* AlCp adsorbed on Al/Sc-terminated Al3Sc(111): rev-vdW-DF2 ΔZPE_ads 0.03 eV, q_ads (Bader) 0.03 e, ΔWF on adsorption, 1.16 nm² per adsorbate -0.46 eV, upper end of the adsorbate's harmonic vibrational spectrum 3152 cm-1